Computed values

We ran AM05 on YLu5O9 [P3m1] (at the lattice parameters of La5YO9) and found that its calculated bandgap is 2.82 eV.

We ran PBEsol on cubic double perovskite strontium aluminum tantalate and found that its volume per atom is 11.7 Å3/atom.

When Ga4C3 [R-3m] (+1.6% (0001) biaxial strain, out-of-plane dimension fixed) is calculated with PBEsol, the energy difference ΔE with respect to the unstrained lattice is 8.059 meV per atom and the mean in-plane normal stress in the tension-positive convention is 6.335 GPa.

When NiTa2 [P4/nmm] is calculated with MACE-MPA-0 (machine-learned potential) (remark: without LO-TO splitting), the highest-frequency Γ mode without LO–TO splitting is 171 1/cm.